compound & space group & method & remark & result \\
\hline
cubic perovskite BaRuO3 & Pm-3m & SevenNet-0 (machine-learned potential) & - & shear modulus (Hill average) 53.20 GPa; Young's modulus (Hill average) 141.6 GPa; elastic constant C11 186.8 GPa; elastic constant C12 115.2 GPa; elastic constant C44 69.44 GPa; Poisson's ratio (Hill average) 0.330 \\
Ta2NbC3 & C2/m & SevenNet-l3i5 (machine-learned potential) & - & shear modulus (Hill average) 159.2 GPa; Young's modulus (Hill average) 408.7 GPa \\
RuVO4 & Cmmm & SevenNet-0 (machine-learned potential) & doubtful: it relaxed to a cell whose proportions differ from the given one's by over 8% & shear modulus (Hill average) 66.58 GPa; Young's modulus (Hill average) 182.1 GPa; Poisson's ratio (Hill average) 0.367; longitudinal speed of sound in a polycrystal 7.490 km/s; transverse speed of sound in a polycrystal 3.432 km/s; elastic Debye temperature 524.6 K \\
ordered Ga0.8Al0.2Sb & I-4 & PET-OMat-S (machine-learned potential) & - & shear modulus (Hill average) 30.06 GPa; Young's modulus (Hill average) 74.25 GPa; elastic constant C11 80.96 GPa; elastic constant C12 26.47 GPa; elastic constant C13 32.56 GPa; elastic constant C33 75.09 GPa \\
HfNbCN & P3m1 & PET-OMat-S (machine-learned potential) & - & shear modulus (Hill average) 134.0 GPa; Young's modulus (Hill average) 341.3 GPa; elastic constant C11 471.1 GPa; elastic constant C12 147.0 GPa; elastic constant C13 129.0 GPa; elastic constant C33 508.6 GPa \\
CoPtGeSi & Pmm2 & PET-OMat-S (machine-learned potential) & - & shear modulus (Hill average) 55.35 GPa; Young's modulus (Hill average) 150.1 GPa; Poisson's ratio (Hill average) 0.356; longitudinal speed of sound in a polycrystal 4.831 km/s; transverse speed of sound in a polycrystal 2.285 km/s; elastic Debye temperature 318.4 K \\
half-Heusler LiMgBi & F-43m & DFT (PBEsol) & - & shear modulus (Hill average) 22.68 GPa; Young's modulus (Hill average) 55.72 GPa; elastic constant C11 58.78 GPa; elastic constant C12 21.94 GPa; elastic constant C44 26.06 GPa \\
InGaAlSb3 & Cc & PET-OMat-S (machine-learned potential) & - & shear modulus (Hill average) 23.75 GPa; Young's modulus (Hill average) 60.24 GPa; highest zone-centre vibration of the computed cell 292.3 cm⁻¹; energy relative to the Cm order with 71% unlike pairs -0.943 meV/atom; Poisson's ratio (Hill average) 0.268; Vickers hardness (empirical estimate) 3.586 GPa \\